First-principles data

RbCr(C₂O₄)₂·2H₂O [C2/m] was studied in r2SCAN+U, where its effective mass of electrons along the crystallographic b axis equals 6.0 mₑ, its conduction-band effective mass along a equals 15 mₑ and its electron effective mass along c equals 23 mₑ. Within r2SCAN+rVV10, C₁₁H₁₇N₃O₃ [Pc] is found to have a conduction-band effective mass along a of 2.8 mₑ and an electron effective mass perpendicular to the ab plane of 33 mₑ. Within r2SCAN+rVV10, AsCa₂P [P3m1] is found to have a conduction-band effective mass parallel to the ab plane of 2.0 mₑ and an electron effective mass along c of 0.066 mₑ. Within r²SCAN, Cu₃O₁₆P₄Ti [Pm] is found to have an effective mass of electrons along the crystallographic b axis of 0.44 mₑ, an effective electron mass m*e (∥ [101]) of 4.2 mₑ and an electron effective mass along a direction 25° from [100] of 48 mₑ. RbMg3CdSb3 [Pmm2] was studied in r2SCAN+rVV10, where its conduction-band effective mass along a equals 0.19 mₑ, its effective mass of electrons along the crystallographic b axis equals 0.26 mₑ and its electron effective mass along c equals 1.4 mₑ. Within r²SCAN, Cl₂CsNaO₈ [R3̄m] is found to have a conduction-band effective mass parallel to the ab plane of 0.53 mₑ and an electron effective mass along c of 0.79 mₑ. CuO₈RbS₂ [P1̄] was studied in r²SCAN, where its electron effective mass along a direction 25° from [100] equals 9.0 mₑ and its electron effective mass me* at 20° from c equals 31 mₑ. CaAgSeI [R-3m] was studied in r2SCAN+rVV10, where its conduction-band effective mass parallel to the ab plane equals 0.37 mₑ and its electron effective mass along c equals 0.44 mₑ. hexagonal BrHg₂N was studied in r2SCAN+rVV10, where its conduction-band effective mass parallel to the ab plane equals 0.31 mₑ and its electron effective mass along c equals 0.27 mₑ. Within r²SCAN, AgF₆Li₂Sc [R3] is found to have a conduction-band effective mass parallel to the ab plane of 0.67 mₑ and an electron effective mass along c of 0.68 mₑ. Within r²SCAN, Gd₃O₇V [C222₁] is found to have an electron effective mass along c of 1.1 mₑ, an effective mass of electrons along the crystallographic b axis of 2.7 mₑ and a conduction-band effective mass along a of 4.8 mₑ. Within r²SCAN, Na2AgPdF6 [P1] is found to have an electron effective mass along a direction 4° from [101̄] of 1.2 mₑ, an effective mass of electrons at an angle of 4° to the crystallographic b axis of 2.8 mₑ and an electron effective mass along a direction 4° from [11̄1] of 34 mₑ.